First-principles data

## TeSeO4 in Ima2
hybrid DFT (HSE06) results
calculated minimum vertical band gap: 4.261 eV

## Ga2Al2Se3S in P3m1, P = 1 GPa
PET-OMAD-S+D3(BJ) (machine-learned potential) results
average volume per atom: 21.8 Å³/atom